Computed values

1. clean (110) surface of tungsten, (benzene)(1,3-cyclohexadiene)ruthenium adsorbed, lateral cell area: 1.13 nm²: r2SCAN+rVV10 (remark: crowded by its periodic images; the adsorbed molecule has a nearly broken bond) minimum Ru(molecule)–W(surface) distance 2.36 Å, minimum C(molecule)–W(surface) distance 2.16 Å, relative lengthening of the molecule's most elongated Ru-C bond upon adsorption 125 %, adsorbate net charge from Bader analysis -2.72 e